CoI3 (C2/m); r2SCAN+rVV10; volume 31.1 Å³ per atom